Calculated properties

1. corundum-type gallia, Li_Ga defect: HSE (remark: this charge state isn't settled) distance between Li and its nearest neighbor O in the +4 charge state 1.83 Å, off-center displacement of Li (charge state +4) 0.77 Å
2. ferroelectric SBT, Li_Bi defect: HSE (remark: this charge state isn't settled) distance between Li and its nearest neighbor O in the +3 charge state 1.90 Å, off-center displacement of Li (charge state +3) 1.45 Å, distance between Li and its nearest neighbor O in the +2 charge state 1.89 Å, off-center displacement of Li (charge state +2) 1.62 Å, distance between Li and its nearest neighbor O in the -2 charge state 1.95 Å, off-center displacement of Li (charge state -2) 0.76 Å
3. tetragonal BaTiO3 (P4mm), Li on Ti's site: HSE (remark: the perfect host is probably unstable at 0 K; this charge state isn't settled) distance between Li and its nearest neighbor O in the +1 charge state 1.87 Å, off-center displacement of Li (charge state +1) 0.61 Å, distance between Li and its nearest neighbor O in the 0 charge state 1.87 Å, off-center displacement of Li (charge state 0) 0.58 Å, distance between Li and its nearest neighbor O in the -3 charge state 2.13 Å, off-center displacement of Li (charge state -3) 0.01 Å